Ac1 Au1 Bi2 (P4/nmm, no. 129) by r2SCAN+rVV10 => formation energy -0.71 eV/atom
As1 Ir1 Sb1 (P21/c, no. 14) by r²SCAN => formation energy -0.52 eV/atom
Ag1 La1 Sb2 (P4/nmm, no. 129) by r²SCAN => formation energy -0.85 eV/atom
Sc2Ni12P7 (P-6) by r²SCAN => formation energy -0.80 eV/atom